Simulation summary

[ωB97M-V/SMD//B3LYP-D4 with no outer waters] [Cu(H2O2)(O2)(H2O)4]+ (solvent: water), octahedral, triplet, ligand bound by 1 O and 1 OH, protonated at O and coordinated O; ligand, in any protonation state: peroxide (remark: a ligand is largely a radical, so the oxidation state is only formal): Wiberg bond order from Cu to the ligand's O = 0.37, Wiberg bond order from Cu to the ligand's OH = 0.05, lowest Wiberg bond order from Cu to water = 0.08, highest Wiberg bond order from Cu to water = 0.15